harmonic transition-state theory on rev-vdW-DF2 run on reaction RuCp2* → Ru(Cp)* + (Cp)* on Ru(0001) precovered with 3.8 CO per nm², A = 1.59 nm² (remark: this method missed its lab check on clean surfaces' barriers; the saddle is mainly another motion than the bond's breaking; may be too fast, as any rise to the separated fragments isn't counted) finished: log10 of the forward rate coefficient in s⁻¹ at 200 °C = -0.9, log10 of the forward rate coefficient in s⁻¹ at 300 °C = 1.5, log10 of the forward rate coefficient in s⁻¹ at 400 °C = 3.1
harmonic transition-state theory on rev-vdW-DF2 run on CCHCHCHCC* + O* → CCCHCHCC* + OH* step on the (100) surface of Rh (remark: this method missed its lab check on barriers) finished: log10 of the forward rate constant in s⁻¹ at 200 °C, per site at unit coverages = -1.8, log10 of the forward rate constant in s⁻¹ at 300 °C, per site at unit coverages = 0.8, log10 of the forward rate constant in s⁻¹ at 400 °C, per site at unit coverages = 2.6, lg(k_rev/s⁻¹) at 300 °C, site-normalised, unit coverages = -0.4
harmonic transition-state theory on RPBE//rev-vdW-DF2 run on the reaction CHCCCHCHO* → CHCCCHCO* + H* on Ir(100) finished: log10 of the forward rate coefficient in s⁻¹ at 200 °C = 9.5, log10 of the forward rate coefficient in s⁻¹ at 300 °C = 10.2, log10 of the forward rate coefficient in s⁻¹ at 400 °C = 10.8, lg(k_rev/s⁻¹) at 300 °C, site-normalised, unit coverages = 4.6
harmonic transition-state theory on optB88-vdW//rev-vdW-DF2 run on formation of 2 H* from surface-bound H2 on the (110) facet of Mo with CH2CHCHCH2 already adsorbed at an areal density of 1.8 nm⁻², A = 1.12 nm² (remark: the same calculation in rev-vdW-DF2 missed its lab check on clean surfaces' barriers; the layer has a lower arrangement that the search missed) finished: log10 of the forward rate coefficient in s⁻¹ at 200 °C = 12.0, log10 of the forward rate coefficient in s⁻¹ at 300 °C = 12.2, log10 of the forward rate coefficient in s⁻¹ at 400 °C = 12.4, lg(k_rev/s⁻¹) at 300 °C, site-normalised, unit coverages = 3.1, log10 of the reactive sticking coefficient at 300 °C, neglecting site blocking by the layer = 0.0